Calculations on La$_2$Br$_4$ICl (No. 38) (+3.6% shear, axes [010] and [100]) with r2SCAN meta-GGA yield an energy relative to the unstrained cell of 2.512 meV/atom and a shear stress of 0.657 GPa.

With SevenNet-0 (machine-learned potential), we obtain for Lu3NbN4 (Cmmm) a bulk modulus of 194 GPa.

With WC, we obtain for Ga$_3$Pd$_2$Sr (No. 191) a density of states within about 0.2 eV of the Fermi level of 0.566 states/eV per atom.

With HSE06 hybrid DFT, we obtain for magnesium indium selenide (MgIn$_2$Se$_4$) (No. 121) a lattice constant a of 5.821 Å, a lattice constant c of 11.94 Å, a density of 4.678 g/cm³, a mean distance to the nearest neighbour of 2.593 Å, a shortest distance from Mg to its first shell of neighbours of 2.588 Å and a longest distance from Mg to its first shell of neighbours of 2.588 Å.